the thermal ALD process for Al3Sc with ScBr3 as the first precursor and AlH(CH3)2 as the second reactant on Al- and Sc-co-terminated Al3Sc(111) (doses: 10 Pa for 2 s then 100 Pa for 10 s, with 5 s purges) was studied in a mean-field microkinetic model on RPBE//rev-vdW-DF2 (worse than guessing on published processes) (remark: this model missed its lab check; saturation is unsure, as dense layers rebuild the surface; the cycles deposit an excess of the co-reactant's metal, off the film's composition, with solid C favoured; the co-reactant alone keeps depositing its own metal), where its net growth per cycle (GPC) of Al at 400 °C equals 3400 atoms/nm² and its net growth per cycle (GPC) of Sc at 400 °C equals 0.53 atoms/nm².

the reaction Al(C2H5)Cl2* → AlCl2* + C2H5* on Al/Co-terminated CoAl(110) was studied in harmonic transition-state theory on rev-vdW-DF2 (remark: this method missed its lab check on barriers), where its log10 k_f(200 °C) in s⁻¹ equals 7.6, its log10 k_f(300 °C) in s⁻¹ equals 8.3, its log10 k_f(400 °C) in s⁻¹ equals 8.8, its log₁₀(k_−1/s⁻¹), reverse step, per site with θ = 1 for each reacting adsorbate, T = 300 °C equals 6.1 and its log10 of the reactive sticking probability at 300 °C equals 0.0.

Within RPBE on r2SCAN geometries, a struck N lattice atom in AlN (aluminum nitride) (P63mc, No. 186) (wurtzite structure, bonded to 4 Al, 192-atom cell at 0 K, kicked along [0.11 0.08 -0.19 -1], 10° from pointing at a bonded neighbour, on a line that passes 0.3 Å from the Al atom 1.9 Å ahead, one trajectory after a recoil of 51.4 eV) (remark: not checked against measurements) is found to have a max. PE over trajectory frames (perfect lattice taken as zero) of 36.05 eV.

Within DFT-r2SCAN, the O-As pair (O_i–As_Si) in α-quartz silicon dioxide (P3221, No. 154) (in its lowest form at each charge) (remark: not checked against measurements) is found to have a ΔV_rel (q = -1, E_F = E_V) of 31.0 Å^3, a ΔV_rel (q = -1, E_F = E_C) of 16.1 Å^3, a dE_f/dε_∥ ((001) biaxial strain, tension positive, charge state -1, E_F = E_VBM) of -191 meV/%, a strain sensitivity of the defect formation energy under [100] uniaxial tensile stress, signed minimum over orientations (q = -1, Fermi level at VBM) of -109 meV/% and a max ∂E_form/∂ε for [100] uniaxial stress, tension positive, maximum taken over orientations, charge state q = -1, ε_F = VBM of -61 meV/%.

Within HSE06 ΔSCF, a Hf atom (bonded to 5 O at 1.91 to 2.16 Å; 1.8 Å into the amorphous HfO2 from the SiO2/HfO2 interface nearest the channel's lower face) in a stack of film of HfO2 on SiO2-covered Si(110) (remark: atoms' shifts narrowly missed their lab check; one small model of the interface; a final state kept from drawing electrons into an empty level; the frozen core made Hf's shifts 21% too large in test molecules) is found to have a hafnium 4f binding energy minus its average over the interior of the amorphous HfO2 layer of 0.81 eV.

Within RPBE//rev-vdW-DF2, SiH4 adsorbed on Co/Si-terminated CoSi(100) precovered with 8.5 Cl per nm² (1.17 nm² cell) (remark: a rough estimate, and no saddle) is found to have an energy barrier for the molecule to penetrate the adlayer, relative to the gas phase of 1.33 eV.

An In atom (bonded to 5 O at 2.08 to 2.21 Å) in amorphous In-Zn oxide (In:Zn = 1:1) (defect-free, quenched sample 1) was studied in DFT-r2SCAN (remark: such values missed their lab check, which had only other elements; a learned potential made the glass), where its ¹¹⁵In NMR quadrupolar coupling parameter C_Q equals 341 MHz and its η_Q equals 0.27.

the gas-phase dissociation BMeI → BI + CH3 was studied in B2GP-PLYP-D3(BJ)//ωB97X-D3(BJ) (remark: not checked against measurements), where its D_0 equals 3.06 eV.

an adsorbed ruthenium cluster of 3 atoms on clean distorted cubic TaN(100) (lowest form found, unreacted with the surface) was studied in r2SCAN+rVV10 (remark: this method missed its lab check; rests on an intact structure that is metastable against reacting with the surface; the slab's magnetism may be an artefact; a soft, vacancy-free slab, unlike the real crystal), where its average adatom–adatom binding energy per atom of the cluster, isolated-adatom reference (positive = attractive) equals 0.43 eV.

Within DD-PBE0 on r2SCAN geometries, an interstitial Al atom in a-SiOₓ (x = 1.5) (mean over cells' lowest sites) (remark: not checked against measurements; the glass is a bond-switching model) is found to have an ε(+3/+1) − E_v of 1.01 eV and an ε(+1/0) − E_v of 2.78 eV.

Within r2SCAN+rVV10//rev-vdW-DF2, the reaction MoCp(CO)2(NO)* → Mo(CO)2(NO)* + (Cp)* on Mo(110) precovered with 1.1 (Cp) per nm² (1.75 nm² cell) (remark: the same calculation in rev-vdW-DF2 missed its lab check on clean surfaces' barriers; it may split as it lands; DFT didn't follow the whole path) is found to have a barrier height from the adsorbed reactant to the transition state of 2.80 eV.

Within transition-state theory on r2SCAN+rVV10, a lone W adatom on W(110) capped with one pseudomorphic Pt monolayer (remark: not checked against measurements; the added element's arrangement is assumed) is found to have a per-path rate constant for hopping in the lowest-barrier direction at 25 °C of 4.9e-12 s⁻¹, a per-path rate constant for hopping in the lowest-barrier direction at 100 °C of 3e-07 s⁻¹, a per-path rate constant for hopping in the lowest-barrier direction at 250 °C of 0.085 s⁻¹ and a per-path rate constant for hopping in the lowest-barrier direction at 400 °C of 90 s⁻¹.

An O atom (neighbours Zn at 1.94 Å (which has 4 O), In at 2.05 Å (6 O), In at 2.11 Å (6 O)) in amorphous In-Ga-Zn oxide (In:Ga:Zn = 2:1:1) (defect-free, quenched sample 4, 1 eV broadening, energy scale calibrated to ZnO's measured peak) was studied in LAK with a full core hole on r2SCAN geometries (remark: such values missed their lab check; a learned potential made the glass), where its oxygen K-edge XAS onset (0.25 Mb cross-section threshold) equals 530.93 eV, its absorption-weighted mean photon energy ⟨E⟩ at the O K edge from 528 to 548 eV equals 538.67 eV, its oxygen K-edge absorption peak energy (1st of 3 peaks) equals 533.6 eV, its O K-edge absorption peak energy (2nd of 3 peaks) equals 537.5 eV and its energy of the 3rd of 3 absorption maxima at the oxygen K edge equals 542.5 eV.

The nearest metal to an H on metal at an O vacancy holding one H (charge -1; with two electrons trapped on metals) in amorphous Ga-Zn mixed oxide with a molar Ga-to-Zn ratio of 1:5 was studied in LAK ΔSCF on r2SCAN geometries (remark: not checked against measurements; a learned potential made the glass; some sites may ionize in a larger cell; most sites are probably less stable than at charge +1), where its Zn 2p ΔBE spread (1σ over the 5 selected sites that are Zn) equals 0.31 eV.

N(CH3)2-covered Si-terminated Mo3Si(110) (1.35 nm² cell) was studied in r2SCAN+rVV10//rev-vdW-DF2 (remark: not checked against measurements), where its average formation energy per adsorbate at a coverage of 0.7 nm⁻², relative to gas-phase CH4, NH3 and H2 equals 1.20 eV, its average formation energy per adsorbate at a coverage of 1.5 nm⁻², relative to gas-phase CH4, NH3 and H2 equals 1.19 eV, its average formation energy per adsorbate at a coverage of 2.2 nm⁻², relative to gas-phase CH4, NH3 and H2 equals 1.20 eV, its average formation energy per adsorbate at a coverage of 3.0 nm⁻², relative to gas-phase CH4, NH3 and H2 equals 1.20 eV, its average formation energy per adsorbate at a coverage of 3.7 nm⁻², relative to gas-phase CH4, NH3 and H2 equals 1.33 eV and its average formation energy per adsorbate at a coverage of 4.4 nm⁻², relative to gas-phase CH4, NH3 and H2 equals 1.42 eV.

Within optB88-vdW//rev-vdW-DF2, the elementary step *OH → *H + *O on Ni(111) (remark: the same calculation in rev-vdW-DF2 missed its lab check) is found to have a barrier height from the adsorbed reactant to the transition state of 1.09 eV.

GaAs (F-43m) with C on 6.25% of the As sites (1.4×10²¹ cm⁻³) (periodic array of neutral dopants, at the undoped r2SCAN lattice, no spin-orbit coupling) was studied in HSE06 on r2SCAN geometries (remark: not checked against measurements), where its valence band maximum relative to the Fermi level in the undoped crystal with the same hole density and a uniform neutralising background equals 0.358 eV.

Within PBEsol ΔSCF on r2SCAN+rVV10 geometries, a C atom (in C5H3F6O2; bonded to 2 C and O) of reacted hexafluoroacetylacetone (enol) (turned into C5H3F6O2 (with H from the slab, on Si)) on hydrogen-passivated Si0.5Ge0.5(100)-2×1 surface (one H on each dimer atom) (coverage 0.82 per nm²) (remark: not checked against measurements; one random arrangement of the alloy; other products may be lower) is found to have a ΔE_B(C 1s) vs. C bonded to O and 2 C in Hhfac(g) (heavy-neighbor distances 1.31, 1.36 and 1.52 Å) of -2.70 eV.

Within r2SCAN+rVV10, HBr on 1 ML H-capped Si(110) (one H atop each top Si) (coverage 0.80 per nm², intact) is found to have an adsorbate net charge from Bader analysis of -0.02 e and a ΔE_vac on adsorption of 0.24 eV.

gaseous TiF(NMe2)⁺ (doublet, cation of: (dimethylamido)fluorotitanium) was studied in ωB97X-D3(BJ), where its Ti–F distance equals 1.754 Å, its Ti–N distance equals 1.808 Å and its F–Ti–N interatomic angle equals 130 deg.

Within LAK on r2SCAN geometries, a Ga atom (neighbours O at 1.81 and 1.89 Å; H at 1.58 and 1.62 Å; nearest metal Ga at 3.03 Å; 1.58 Å from the defect) at an O vacancy holding two H (charge 0; as two H on metals; the missing O was bonded to 2 In, 1 Ga and 1 Zn; nearest metals In at 1.8 Å, Ga at 2.1 Å, Zn at 2.4 Å, In at 2.4 Å and In at 3.4 Å) in amorphous InGaZnO_x (In/Ga/Zn molar ratio 2/3/1) (remark: such values missed their lab check; a learned potential made the glass) is found to have a ⁷¹Ga NMR quadrupolar coupling parameter C_Q of 16.2 MHz and a η_Q of 0.36.

the gas-phase reaction Pt(CO)3(PEt3) → Pt(CO)3 + PEt3 was studied in a collision-limit estimate on r2SCAN-D4//PBE0-D3(BJ) (remark: not checked against measurements), where its log10 of an upper bound on the high-pressure rate constant in s⁻¹ at 200 °C equals 4.6, its log10 of an upper bound on the high-pressure rate constant in s⁻¹ at 300 °C equals 7.2 and its log10 of an upper bound on the high-pressure rate constant in s⁻¹ at 400 °C equals 9.0.

Within scalar-relativistic MP2, the Mn + Co system (two neutral atoms in free space) (lowest electronic state found, head-on collision, by centre-of-mass energy) (remark: not checked against measurements; far from CCSD(T), as second order isn't enough) is found to have a closest-approach distance at 10 eV of 1.233 Å and a closest-approach distance at 30 eV of 1.095 Å.

wurtzite AlN with 16.7% Mg and 16.7% Hf on the cation sublattice (stress-free, one quasi-random Al32Mg8Hf8N48 cell, lowest unconstrained path found for polarization reversal in 48 formula units) was studied in DFT-PBEsol (remark: not checked against measurements), where its activation barrier for ferroelectric switching equals 60.6 meV per formula unit.

Within PBEsol + Landauer transport, the C54 TiSi2(001) / CsCl-type RhAl(110) junction (listed from the bottom up, matched at 5:8 surface cells, strained by up to 1%, each crystal's close-packed rows turned from the last one's by 23°, with a the shortest axis and c the longest) (remark: the same calculation in r2SCAN missed its lab check on sharp joins of pure metals; an idealized interface) is found to have a RA product of 4.71 fΩ m², an average interface reflection coefficient for electrons coming from the TiSi2 below of 72.3 %, an average reflection probability of electrons arriving from the overlying RhAl of 65.3 % and an area-normalised Landauer conductance, G/A of 0.1460 ×10¹⁵ S/m².

C substituting for Al in alpha-aluminium oxide (R-3c, No. 167) (charge -1, C3 symmetry) was studied in HSE06 at r2SCAN's lattice (remark: further local modes may be missing), where its average distance between the defect C atom and 3 neighboring O atoms equals 1.482 Å.

Within DFT-r2SCAN, H at an interstitial site in CdTe (cadmium telluride) (charge -1, C2v symmetry, local vibrational mode: the highest of 3, an asymmetric Cd-H-Cd stretch) is found to have a mode kinetic energy fraction on the defect H of 1 and an angle of the mode eigenvector to a ⟨110⟩ axis at the defect's hydrogen atom of 3 deg.

Within DFT-r2SCAN, a Zn atom (bonded to 4 O; 3.82 Å from the defect) at an O vacancy holding one H (charge +1; as H on metal; the missing O was bonded to 1 In, 2 Ga and 1 Zn; nearest metals Ga at 1.8 Å, Zn at 2.0 Å, Ga at 2.3 Å, In at 2.6 Å and In at 3.3 Å) in amorphous InGaZnO_x (In/Ga/Zn molar ratio 2/1/3) (remark: not checked against measurements; a learned potential made the glass; without the cell's charged background, about 0.2 eV higher per unit of positive charge; with the core hole its sign may differ) is found to have an initial-state Zn 1s core-level shift (CLS) from the mean Zn binding energy in the defect-free film of 0.17 eV and an initial-state zinc 1s core-electron binding energy minus that of the same atom without the defect of -0.14 eV.

HfCp2Me2 adsorbed on Co(0001), with a full layer of H in fcc hollows (coverage 1.19 per nm², intact) was studied in r2SCAN+rVV10 (remark: not checked against measurements), where its E_ads (negative for stable adsorption) equals -0.73 eV.

Within HISS, near-interface Al_Ga with added H in a-SiO2/a-InGaZnO4 (model 2) (2.3 Å into the amorphous InGaZnO4 from interface 1) (remark: one site in one model; not checked against measurements) is found to have a passivation reaction energy referenced to H2 molecules, with the Fermi level at mid-gap of amorphous InGaZnO4 (negative = exothermic) of -1.89 eV.

the reaction Ni(Me-amd)* + H* → Ni* + HMe-amd* on Si-terminated NiSi2(111) (HMe-amd: N,N'-dimethylacetamidine, Me-amd: N,N'-dimethylacetamidinate) was studied in optB88-vdW//rev-vdW-DF2 (remark: this method puts whole depositions too far uphill), where its reaction energy with each species adsorbed separately equals 0.82 eV.

Within transition-state theory on r2SCAN+rVV10, the reaction MoO2Cl2 → MoO2Cl* + Cl* at a full inhibitor layer of benzotriazole (bound by benzotriazole → C6H4N3* + ½ H2; 5.0 per nm²) on pristine (100) surface of TiN (1.78 nm² cell, gas at 10 Pa) (remark: not checked against measurements; its electronic state is in doubt; the product can fall back, so it assumes a further step that takes 1 s; with estimated vibrations) is found to have a base-10 logarithm of the per-site net rate in s⁻¹ at 250 °C, assuming no competing reactions of -24.4, a base-10 logarithm of the per-site net rate in s⁻¹ at 400 °C, assuming no competing reactions of -19.8 and a base-10 logarithm of the per-site net rate in s⁻¹ at 550 °C, assuming no competing reactions of -18.6.